First-principles data

Cd on Mo's site in MoN (space group Pnma) was studied in DFT-r2SCAN, where its net Bader charge of cadmium equals 1.05 e, its atomic magnetic moment of cadmium equals 0 μB, its relaxation volume ΔV_rel equals 5.0 Å³, its shortest cadmium-nitrogen distance equals 2.25 Å and its shortest cadmium-molybdenum distance equals 2.80 Å.